formula, space group, case, method, calculated band gap [eV], measured
SnGeO4, P-421m, "(100) surface, 9.2 Å film", HSE06@PBE, 3.3, -
cubic Laves phase LaAl2, Fd-3m, -, PBEsol, 0.0, "band gap = 0 eV (a metal, no gap)"